Calculated properties

the scandium aluminum oxide ScAlO₃ (C2/m, monoclinic) (-3% [010] uniaxial strain, lateral dimensions fixed) was studied in GGA-PBE, where its mean distance to the nearest neighbour equals 1.908 Å, its shortest distance from O to its first shell of neighbours equals 1.802 Å and its longest distance from O to its first shell of neighbours equals 2.293 Å.

Ge₃SSeTe (Cm, monoclinic) (shear strain of +2.25% between the [010] and [001] directions) was studied in GGA-PBE, where its mean distance to the nearest neighbour equals 2.615 Å, its shortest distance from S to its first shell of neighbours equals 2.503 Å and its longest distance from S to its first shell of neighbours equals 2.604 Å.

Within GGA-PBE, cubic BaZrO3 (Pm-3m) (+2% biaxial strain in the (111) plane, other dimensions held) is found to have a mean distance to the nearest neighbour of 2.316 Å, a shortest distance from O to its first shell of neighbours of 2.142 Å and a longest distance from O to its first shell of neighbours of 2.142 Å.

M'-type YTaO₄ (biaxially strained by +3% in the (100) plane, cell otherwise fixed) was studied in GGA-PBEsol, where its mean distance to the nearest neighbour equals 1.996 Å, its shortest distance from O to its first shell of neighbours equals 1.886 Å and its longest distance from O to its first shell of neighbours equals 2.013 Å.

Within GGA-PBEsol, α-quartz GeO₂ (under 1.5 GPa) (remark: doubtful) is found to have a mean distance to the nearest neighbour of 1.750 Å, a shortest distance from O to its first shell of neighbours of 1.750 Å and a longest distance from O to its first shell of neighbours of 1.757 Å.

Within GGA-PBEsol, the niobium carbide Nb₂C (P3̄m1, trigonal) (biaxially strained by +2.4% in the (0001) plane, cell otherwise fixed) is found to have a mean distance to the nearest neighbour of 2.207 Å, a shortest distance from Nb to its first shell of neighbours of 2.207 Å and a longest distance from Nb to its first shell of neighbours of 2.207 Å.

Within GGA-PBE, Pd3GaBiS2 (R-3m) (+3% biaxial strain in the (10-10) plane, other dimensions held) is found to have a mean distance to the nearest neighbour of 2.541 Å, a shortest distance from Bi to its first shell of neighbours of 2.987 Å and a longest distance from Bi to its first shell of neighbours of 3.008 Å.

Within DFT-LDA, the Ag-Cu-Au-Sn compound Ag₂Cu₃AuSn₂ (Pm, monoclinic) (keeping the Ag₂Cu₃NiSn₂ lattice) is found to have a mean distance to the nearest neighbour of 2.658 Å and a mean distance from the Au site to its 12 nearest neighbours of 2.745 Å.

Within PBE+D3(BJ), WMoS₃Te (P3m1, trigonal) (biaxially strained by +1.6% in the (0001) plane, cell otherwise fixed) is found to have a mean distance to the nearest neighbour of 2.474 Å, a shortest distance from S to its first shell of neighbours of 2.412 Å and a longest distance from S to its first shell of neighbours of 2.437 Å.

Within PBE+D3(BJ), K₂Al₂SSe₃ (P3m1, trigonal) (keeping the Tl₂Al₂SSe₃ lattice) is found to have a mean distance to the nearest neighbour of 2.448 Å and a mean distance from the K site to its 4 nearest neighbours of 3.116 Å.

Within GGA-PBE, SiO2 (Pna21) (-2.25% uniaxial strain along [001], other dimensions held) is found to have a mean distance to the nearest neighbour of 1.626 Å, a shortest distance from Si to its first shell of neighbours of 1.626 Å and a longest distance from Si to its first shell of neighbours of 1.627 Å.

the barium calcium titanium oxide BaCa₂Ti₃O₉ (Cmmm, orthorhombic) (biaxially strained by +1.5% in the (100) plane, cell otherwise fixed) was studied in GGA-PBEsol, where its mean distance to the nearest neighbour equals 2.105 Å, its shortest distance from Ti to its first shell of neighbours equals 1.938 Å and its longest distance from Ti to its first shell of neighbours equals 1.977 Å.